Computed values

Formula  Symmetry  measured  Theory  Enthalpy of formation [eV/atom]
AlCaLaSi  Amm2  -  PBEsol  -0.51
La$_4$Pt$_9$Rh$_3$  Pm$\bar{3}$m  -  r²SCAN  -0.74
HfO$_2$  Pbca  HfO2 (phase not stated): formation enthalpy = -1113.5 kJ/mol, or -3.8469 eV/atom (298 K)  r²SCAN  -3.80
RaSe$_5$Sn$_2$  P2$_1$/c  -  r2SCAN+rVV10  -0.85
Cl$_{14}$Ni$_{14}$RbSi$_{14}$Y$_{21}$  R$\bar{3}$  -  r2SCAN+rVV10  -1.42
CoI$_2$O$_6$  P3  CoI2O6 (phase not stated): formation enthalpy = -520.2 kJ/mol (298.15 K)  r2SCAN+U  -0.63
BiCuO$_3$  R3c  -  r2SCAN+U  -0.93
N$_{11}$Ti$_8$  C2/m  -  r²SCAN  -1.49
TaW2Ge  P4/nmm  -  r²SCAN  -0.04
GaNaO$_6$Si$_2$  Pbca  -  r²SCAN  -2.69
Mn$_4$O$_9$Sb$_2$  P$\bar{1}$  -  r2SCAN+U  -1.88
LiCdTeCl  I212121  -  r2SCAN+rVV10  -1.12